orthorhombic antipolar ZrO2 (space group No. 61, Pbca) containing gadolinium on 6.25% of its cation sites and charge-balancing oxygen vacancies on 1.56% of its O sites, in-plane lattice fixed to the polar phase's (001) plane at -3% biaxial strain, most stable orientation of this phase, one Zr30Gd2O63 special quasirandom structure by r2SCAN+rVV10 => mean Bader charge of Gd 2.19 e, mean Bader charge of Zr 2.68 e, mean Bader charge of O -1.35 e
monoclinic Hf0.5Zr0.5O2, space group P21/c, doped with gadolinium (6.25% of cation sites) and containing 1.56% compensating oxygen vacancies, in-plane lattice fixed to the polar phase's (111) plane at +2% biaxial strain, most stable orientation of this phase, one Hf15Zr15Gd2O63 special quasirandom structure by r2SCAN+rVV10 => mean Bader charge of Gd 2.20 e, mean Bader charge of Hf 2.71 e, mean Bader charge of Zr 2.67 e, mean Bader charge of O -1.35 e
Gd-doped tetragonal (P42/nmc) HfO2 with Gd on 6.25% of cation sites and compensating vacancies on 1.56% of O sites, in-plane lattice fixed to the polar phase's (001) plane at +1% biaxial strain, most stable orientation of this phase, one Hf30Gd2O63 special quasirandom structure by r2SCAN+rVV10 (remark: the tetragonal cell is distorted, and is tetragonal only on average) => mean Bader charge of Gd 2.21 e, mean Bader charge of Hf 2.72 e, mean Bader charge of O -1.36 e